Simulation summary

CsScVF6 (Imma)
functional: r²SCAN+U
volume magnetization μ_0M: 0.23 T

At4Na3Tl (No. 65)
functional: r²SCAN+rVV10
effective mass of electrons: 0.44 m₀

AgCr2GaO8 (No. 147)
functional: r²SCAN
average QTAIM atomic volume of Ag: 17.6 Å^3
average QTAIM atomic volume of Ga: 6.7 Å^3
average QTAIM atomic volume of Cr: 7.1 Å^3
average QTAIM atomic volume of O: 15.0 Å^3

Au7V (No. 225)
functional: r²SCAN
imaginary part of the interband dielectric function at 3 eV: 7.2
imaginary part of the interband dielectric function at 5 eV: 5.7

C8H24AlGe2P (No. 2)
functional: r²SCAN+rVV10
effective mass of electrons: 5.80 m₀

Au3Ga5Y2 (No. 115)
functional: r²SCAN
calculated band gap: 0.00 eV

BaEuHgTe3 (No. 63)
functional: r²SCAN+rVV10
formation energy from the elements: -1.41 eV per atom

Cs2NiO12Pu3 (No. 166)
functional: r²SCAN shifted to the HSE06 gap
refractive index for 589 nm light polarised normal to the c axis: 2.65
refractive index n in the crystallographic c direction at λ = 589 nm: 2.43